First-principles data

crystal  symmetry  system  method  remark  result
Ca2RhNi3Sb4  C222  Pd_Ni (4-fold site), 1 in 9  HSE03  -  density of states within about 0.4 eV of the Fermi level 0.447 states/eV per atom
NbW2B6  R-3m  -  DFT-PBEsol  -  volume 8.8 Å³ per atom
Tl2CdGeSe4  I-42m  neutral Ge_Se, 32-atom cell, from the pure elements  r2SCAN+rVV10+SOC  doubtful: it includes the strain energy of another functional's geometry  formation energy 2.84 eV
RhAgTe4  P2/m  (100) face, 20.5 Å film  optB86b-vdW  -  calculated band gap 0.00 eV
IrCu2Al4  Cmmm  neutral Cu_Al (12-fold site), 28-atom cell, from the pure elements  DFT-HSE06  doubtful: it includes the strain energy of another functional's geometry  formation energy 0.83 eV
Sr2Pt4Zn3Al  P-4m2  -  WC  -  density of states within about 0.4 eV of the Fermi level 0.344 states/eV per atom
K2CaBr4  C2/m  -  DFT-PBEsol  -  elastic Debye temperature 166.7 K
In3Ga2P4As  Cm  Hg_Ga (site 2 of 2), 1 in 6  DFT-r2SCAN  -  lattice constant a 13.55 Å; lattice constant b 4.090 Å; lattice constant c 10.03 Å; mean distance from the doped site to its 4 nearest neighbours 2.545 Å; change in volume per atom 1.280 %